Computed values

| Crystal | Symmetry | System | Method | Remark | Result |
|---|---|---|---|---|---|
| amorphous InGaZnO4 of low density (5.24 g/cm³) | - | Zn atom (bonded to 4 O; 3.42 Å from the defect) at interstitial H (charge -1; as H on metal; nearest metals Zn at 1.6 Å, In at 2.0 Å, Ga at 2.9 Å, Ga at 3.1 Å and In at 3.3 Å) | r2SCAN | such values missed their lab check; a learned potential made the glass; usually not the lowest form at this charge | C_Q (e²qQ/h) of ⁶⁷Zn 18.2 MHz; quadrupolar asymmetry 0.37 |
| VN | No. 187 | H at a vacancy trap on the V sublattice, hydrogen with 1 N in its first coordination shell | r2SCAN | - | net Bader charge of hydrogen 0.43 e; V$_{Bader}$(H) 2.2 Å^3 |
| Si(001)-(2×1):H surface, apart from the reacting sites | - | reaction PH2C(CH3)3(g) → PHC(CH3)3* + H* (dissociative adsorption) at neighbouring atoms of two dimers in one row (bare Si and bare Si), 2.36 nm² surface cell | r²SCAN+rVV10 | this method missed its lab check on barriers | surface reaction barrier from the adsorbed reactant, E$_{act}$ 0.18 eV; apparent barrier referenced to separated reactants -1.35 eV; reverse barrier 1.34 eV |
| the reaction CH2OH* → CH2* + OH* on Ir(111) | - | - | harmonic transition-state theory on r²SCAN+rVV10//rev-vdW-DF2 | the same calculation in rev-vdW-DF2 missed its lab check on barriers; further bonds break past the saddle | log₁₀ of the forward rate constant k$_f$ (s⁻¹) at 200 °C 7.1; log₁₀ of the forward rate constant k$_f$ (s⁻¹) at 300 °C 8.4; log₁₀ of the forward rate constant k$_f$ (s⁻¹) at 400 °C 9.4; 300 °C reverse rate constant per site at unit coverages, log10(k/s⁻¹) 8.0 |
| a single Cu adatom on Cu(100) with Ru in a quarter of its top layer | - | - | PBEsol | the added element's arrangement is assumed | shortest interatomic distance to Cu at the top of the lowest hopping barrier 2.24 angstrom; transition-state height above the clean surface's topmost atom, for the lowest-barrier hop 1.69 angstrom; Bader partial charge at the lowest-barrier hop's transition state 0.06 e; absolute Hirshfeld spin moment of the adatom at the saddle point of the easiest hop 0.00 μB |
| OH/NH-covered β-Si$_3$N$_4$(0001), with 6.0 OH nm⁻² and 6.0 NH nm⁻² | - | reaction N-H* + MoOF4 → N-MoOF3* + HF, 1.50 nm² supercell, gas pressure 10 Pa | transition-state theory on optB88-vdW//r²SCAN+rVV10 | r2SCAN+rVV10 missed its lab check on sticking probabilities; a lower path may exist; includes a surface proton's move; other bonds change too; the slab has a lower form; with estimated vibrations | log10 of net reaction events per site per second at 150 °C, disregarding competing reactions -15.8; log10 of net reaction events per site per second at 250 °C, disregarding competing reactions -12.6; log10 of net reaction events per site per second at 350 °C, disregarding competing reactions -10.6; log10 of net reaction events per site per second at 450 °C, disregarding competing reactions -9.0 |
| Li atom dissolved interstitially in amorphous La$_2$O$_3$ | - | defect charge +1, ensemble average over cells | RPA on r²SCAN's orbitals | not checked against measurements; a learned potential made the glass; from 1 of 3 cells | E$_m$ − E$_m$(r2SCAN) for migration 10 Å from the lowest site 0.06 eV |
| AlN(10-10), with one OH on each top Al and one H on each top N, after replacing 2.2 OH per nm² by Cl | - | 0.93 nm² surface cell | r²SCAN+rVV10 | the starting surface has a lower form | pre-modification mean Bader charge of surface Al that becomes bonded to 1 added Cl 2.52 e; ⟨q$_{Bader}$⟩ after modification, surface Al coordinated by 1 added Cl 2.50 e; average backbond length to N before the modification for surface Al bound to 1 of the added Cl (intact backbonds only) 1.893 angstrom; average backbond length to N after the modification for surface Al bound to 1 of the added Cl (intact backbonds only) 1.887 angstrom |
| HCO adsorbate on Mo(321) | - | - | rev-vdW-DF2 | - | shortest interfacial C–Mo bond, adsorbate C to surface Mo 2.12 angstrom; shortest interfacial O–Mo bond, adsorbate O to surface Mo 2.07 angstrom; intra-adsorbate C–H bond length 1.10 angstrom; intra-adsorbate C–O bond length 1.44 angstrom |
| decomposition of surface-bound RuCl₃ to surface-bound RuCl₂ and chlorine adatom on Ru(0001) | - | - | harmonic transition-state theory on optB88-vdW//rev-vdW-DF2 | the same calculation in rev-vdW-DF2 missed its lab check on barriers; no saddle, as the path falls straight to the products | log₁₀ of the forward rate constant k$_f$ (s⁻¹) at 200 °C 13.0; log₁₀ of the forward rate constant k$_f$ (s⁻¹) at 300 °C 12.9; log₁₀ of the forward rate constant k$_f$ (s⁻¹) at 400 °C 12.8; 300 °C reverse rate constant per site at unit coverages, log10(k/s⁻¹) 6.4 |
| hydroxylated (-111) surface of monoclinic ZrO$_2$, with 4.5 bridging OH groups per nm² | - | H2O adsorbed on a full inhibitor layer of acetylacetone (enol) (bound by Hacac + OH* → C5H7O2* + H2O; 3.0 per nm²), 1.33 nm² supercell | transition-state theory on rev-vdW-DF2//r²SCAN+rVV10 | r2SCAN+rVV10 missed its lab check on layers' densities and losses | Arrhenius E$_a$ for molecular desorption at 250 °C 0.62 eV; log10 of the molecular desorption rate constant in s⁻¹ at 150 °C 9.4; log10 of the molecular desorption rate constant in s⁻¹ at 250 °C 10.8; log10 of the molecular desorption rate constant in s⁻¹ at 350 °C 11.7; log10 of the molecular desorption rate constant in s⁻¹ at 450 °C 12.4 |
| loss of F⁻ from (CF$_3$CO)$_2$O on gas-phase electron attachment to leave neutral CF$_3$C(O)OC(O)CF$_2$ | - | parent molecule: trifluoroacetic anhydride | ωB97M-V//ωB97X-D3(BJ) | not checked against measurements | thermodynamic threshold (T = 0 K) 1.54 eV |
| amorphous SiO2 with 4.1 OH per nm² | - | reaction O-H* + Ti(NMe2)4 → O-Ti(NMe2)3* + HNMe2 (Ti(NMe2)4 = tetrakis(dimethylamido)titanium) at a full inhibitor layer of acetic acid (bound by AcOH + OH* → C2H3O2* + H2O; 3.4 per nm²), less one molecule per cell,, 1.45 nm² cell | HSE06-D3(BJ)//r²SCAN+rVV10 | not checked against measurements; from a constrained structure, not a true saddle; one patch of a glass that a learned potential made; the slab has a lower form | transition-state energy referenced to the reactants at infinite separation -0.70 eV; E$_{TS}$ − E$_{IS}$, with the adsorbed state as initial state (IS) 0.16 eV; increase in TS energy caused by the inhibitor, relative to the uninhibited surface, each at its best site 0.64 eV |
| isolated V⁰–Bi⁰ atom pair | - | lowest-energy state found, classical scattering from the repulsive branch, as a function of c.m. collision energy | scalar-relativistic LDA | not checked against measurements | momentum-transfer cross section at 100 eV 4.94 Å²; momentum-transfer cross section at 300 eV 3.06 Å²; momentum-transfer cross section at 1000 eV 1.65 Å²; momentum-transfer cross section at 3000 eV 0.887 Å² |
| amorphous In-Ga-Zn oxide (In:Ga:Zn = 1:1:4) | - | H atom (neighbours Zn at 1.77 Å (which has 4 O), Zn at 2.02 Å (4 O), In at 2.41 Å (5 O); nearest O at 2.36 and 2.50 Å) at interstitial H (charge 0; as H on metal; nearest metals Zn at 1.8 Å, Zn at 2.0 Å, In at 2.4 Å, Zn at 2.6 Å and In at 3.0 Å) | r2SCAN | a learned potential made the glass; the structure isn't a minimum in HSE06; this form is never the stable one in HSE06 | ¹H isotropic hyperfine parameter a 588 MHz; ¹H hyperfine interaction along the principal axis of weakest coupling 586 MHz; intermediate-magnitude principal value of the ¹H hyperfine tensor 588 MHz; largest-magnitude principal value of the ¹H hyperfine tensor 590 MHz |
| AlN (wurtzite), Ca content 4.17% and Zr content 4.17% of cation sites | - | fully relaxed Al$_{44}$Ca$_2$Zr$_2$N$_{48}$ supercell, one special quasi-random structure | LDA | - | clamped static relative permittivity perpendicular to the c axis 8.66; low-frequency dielectric constant for E ∥ c, clamped cell 10.75 |
| BN adsorbed on Si-terminated IrSi(011) (axes b < a < c) | - | - | rev-vdW-DF2 | - | q$_{ads}$ (Bader) -0.78 e; work function shift on adsorption at 1 adsorbate per 1.57 nm² 0.11 eV; harmonic ν$_{max}$ of the adsorbate 1443 cm^-1 |
| 2H-WSe$_2$:As (P63/mmc, [As] = 6.7×10²⁰ cm⁻³, 2.08% of Se sites) | - | layered bulk, neutral dopants in a periodic supercell, undoped r2SCAN+rVV10 lattice parameters, without SOC | LAK on r²SCAN+rVV10 geometries | the same calculation in HSE06 missed its lab check | conductivity effective mass along c for the undoped host with rigid bands at the same hole concentration 1.14 m₀; optical effective mass in the plane normal to c of the pure host with the Fermi level rigidly shifted to give the same hole density 0.730 m₀ |
| V$_2$B$_3$ | No. 63 | - | LAK | not checked against measurements | S$_F$, summed over both spins 30.3 Å⁻²; mean Fermi velocity v$_F$ 4.45 ×10⁵ m/s; electronic density of states at the Fermi energy, N(E$_F$) 0.389 states/(eV atom) |
| gadolinium- and scandium-doped Pca2_1 ZrO$_2$ with the two dopants on 6.25% and 6.25% of the cation sites respectively and 3.12% of the O sites vacant for charge compensation | - | unstressed, one Zr$_{28}$Gd$_2$Sc$_2$O$_{62}$ SQS, uniform polarization inversion, SA-type oxygen displacement across the cation planes, Pbcm structure on the path | r2SCAN | the same calculation in r2SCAN+rVV10 missed its lab check; a more distorted form of the stress-free polar phase is lower; real films switch at far lower fields | forward intrinsic coercive field (maximum-slope estimate from the switching path) 17.2 MV/cm; intrinsic coercive field from the maximum slope of the switching path, backward 17.8 MV/cm |
| monoclinic HfO2 | P21/c | vanadium (V, which isn't a vacancy) on Hf's site, net spin 1 μB at charge +2 and 0 μB at charge +1 | HISS | the same atoms are lower as another defect; such values missed their lab check | relaxation energy in charge state +2, from the equilibrium geometry of charge state +1 1.30 eV; HR factor, q = +2, starting at the q = +1 geometry 39; effective phonon frequency ħΩ for charge state +2 in the +2/+1 configuration coordinate diagram 28 meV; relaxation energy in charge state +1, from the equilibrium geometry of charge state +2 1.44 eV; HR factor, q = +1, starting at the q = +2 geometry 41; effective phonon frequency ħΩ for charge state +1 in the +2/+1 configuration coordinate diagram 31 meV |
| alpha-BeO | - | S$_\text{O}$ defect | r2SCAN | - | d$_{NN}$(S–Be) at q = +1 1.95 angstrom; off-center displacement of S (charge state +1) 0.04 angstrom; d$_{NN}$(S–Be) at q = -2 1.90 angstrom; off-center displacement of S (charge state -2) 0.10 angstrom |
| Y-substituted wurtzite GaN (33.3% cation-site substitution) | - | (0001) film, +2% biaxial strain, one Ga$_{32}$Y$_{16}$N$_{48}$ SQS | r2SCAN | not checked against measurements | a lattice parameter 3.473 angstrom; lattice parameter c 5.204 angstrom |
| bare tungsten(110) | - | reaction Hf(NMe2)4 → C8H23HfN4* + H* (by C-H scission; Hf(NMe2)4 = tetrakis(dimethylamido)hafnium) at a full inhibitor layer of bis(dimethylamino)dimethylsilane (bound by SiMe2(NMe2)2 → SiC4H12N* + C2H6N*; 1.3 per nm²), less one molecule per cell,, 1.48 nm² supercell, gas pressure 10 Pa | transition-state theory on rev-vdW-DF2//r²SCAN+rVV10 | not checked against measurements; with estimated vibrations | log10 of net reaction events per site per second at 150 °C, disregarding competing reactions 4.1; log10 of net reaction events per site per second at 250 °C, disregarding competing reactions 4.1; log10 of net reaction events per site per second at 350 °C, disregarding competing reactions 4.0 |
| the gas-phase dissociation CoO(OH) → Co(OH) + O | - | - | CCSD(T)//ωB97X-D3(BJ) | not checked against measurements; some of this molecule's thresholds have a large triples correction | bond strength (BDE, 0 K) 4.69 eV |
| isolated Xe⁰–Lu⁰ atom pair | - | lowest electronic state found, relative to the separated-atom limit | scalar-relativistic r²SCAN | not checked against measurements | V(r = 0.9 Å) 462.5 eV; V(r = 1 Å) 300.4 eV; V(r = 1.1 Å) 200.2 eV; V(r = 1.2 Å) 135.3 eV; V(r = 1.3 Å) 93.68 eV; V(r = 1.4 Å) 65.30 eV |
| YPdGe | Imm2 | r2SCAN structure, axes a < c < b | PBEsol + Boltzmann transport with a constant mean free path | the same calculation in r2SCAN missed its lab check; so anisotropic that a polycrystal's value can lie far from the mean | weak-field ordinary Hall coefficient at 295 K with the magnetic field along the a axis 0.871 ×10⁻¹⁰ m³/C; ordinary low-field Hall coefficient R$_H$ for B ∥ b at 295 K (negative for electrons) 6.77 ×10⁻¹⁰ m³/C; 295 K low-field ordinary Hall coefficient (B along c, electrons negative, holes positive) 6.31 ×10⁻¹⁰ m³/C; 295 K ordinary Hall coeff. (low field, avg. over directions, − for electrons, + for holes) 4.65 ×10⁻¹⁰ m³/C |
| Si$_2$N$_2$O | No. 36 | V$_\text{Si}$ defect, total spin moment of 1 μB in the -1 charge state and 0 μB in the -2 charge state, with a metastable structure in the -2 charge state | HISS | one charge is never the lowest (negative U); this method missed its lab check | (−1/−2) thermodynamic transition level above the valence band edge 3.10 eV; (−1/−2) thermodynamic transition level below the conduction band edge 4.33 eV |
| elementary step SiHCl* + * → SiH* + Cl* on Rh(211) | - | - | optB88-vdW//rev-vdW-DF2 | the same calculation in rev-vdW-DF2 missed its lab check; no saddle, as the path falls straight to the products; the top lies below the separated reactants or products | activation energy along the proposed path, from the adsorbed reactant -0.14 eV |
| rutile TiO2 with 2 Ga for Ti and 1 O vacancy in 8 formula units | - | lowest arrangement found, (101) film clamped to the lattice of RuO2, space group P1, the ideal rutile cell's axes, single domain at 0 K and fixed strain | r²SCAN+rVV10 with PBEsol's Born charges and ε∞ | this method missed its lab check; for one orientation of the dopants; undoped rutile TiO2 comes out much too soft | lowest principal static dielectric constant 49.8; second-largest eigenvalue of the total (electronic + ionic) dielectric tensor 73.2; ε$_{static}$ (largest eigenvalue) 103 |
| the reaction RuO2* → RuO* + O* on Al-terminated RuAl(100) precovered with 20.5 O per nm² | - | 1.07 nm² cell | optB88-vdW//rev-vdW-DF2 | the same calculation in rev-vdW-DF2 missed its lab check on clean surfaces' barriers; the surface itself rearranges; the layer rearranges into a higher form than its reference, and a lower one may exist; an adsorbed state may be short-lived; the layer has a lower arrangement that the search missed; may include a further rebuilding of the surface; no saddle, and the path may rise further | activation energy along the proposed path, from the adsorbed reactant 2.18 eV; peak energy of the proposed pathway relative to the adsorbed products at infinite separation 6.42 eV |
| ZrAl3-type Pd$_3$Mg | - | r2SCAN-relaxed structure | LAK + Boltzmann transport with a constant relaxation time | the same calculation in r2SCAN missed its lab check on Hall coefficients for a constant mean free path; the mean Hall coefficient's sign depends on the scattering that is assumed | weak-field ordinary Hall coefficient at 295 K with the magnetic field along the a axis -3.10 ×10⁻¹⁰ m³/C; 295 K low-field ordinary Hall coefficient (B along c, electrons negative, holes positive) -3.28 ×10⁻¹⁰ m³/C; 295 K ordinary Hall coeff. (low field, avg. over directions, − for electrons, + for holes) -3.16 ×10⁻¹⁰ m³/C |